We ran HSE06 on the sodium interstitial neighboring silicon-site zirconium in low quartz (SiO2) (charge 0, spin 1/2, about C1 symmetry, nucleus: Na with 6 O at 2.14 to 2.47 Å, part of the defect, 3.16 Å from the atom with the most spin) (remark: this charge is never the stable one; the isotropic part lacks core polarization) and found that its principal ²³Na hyperfine coupling constant (smallest in magnitude) is 9.35 MHz, its principal ²³Na hyperfine coupling constant (intermediate in magnitude) is 9.61 MHz and its ²³Na HFC principal value Ai (largest in magnitude) is 11.2 MHz.